Calculated properties

| Compound | Symmetry | System | Functional | Remark | Result |
|---|---|---|---|---|---|
| tetragonal SrTiO3 | I4/mcm | Mn on Ti's site, charge 0, spin 3/2, about C1 symmetry, nucleus: Sr with 12 O at 2.67 to 2.88 Å, 3.34 Å from the atom with the most spin, mean of 6 alike | HSE06 hybrid DFT | some of the distortion may be the host's own; its structure isn't quite that of the measured centre | ⁸⁷Sr quadrupolar coupling constant CQ 2.58 MHz; asymmetry parameter η 0.84; Voronoi atomic spin population ρ 0.001 electrons; Nd↑ − Nd↓ in the atom's PAW sphere 0.001 electrons |
| β-Si3N4 | P63/m | B on Si's site next to Si on N's site, charge +1, spin 1/2, on the N site with 3 Si at a mean 1.73 Å, about C1 symmetry, nucleus: Si with 4 N at 1.71 to 1.86 Å, 2.83 Å from the atom with the most spin | PBEsol on HSE06 geometries | the isotropic part lacks core polarization | ²⁹Si isotropic hyperfine coupling constant -19.4 MHz; ²⁹Si dipolar hyperfine coupling T (A∥ = a_iso + 2T) -1.32 MHz |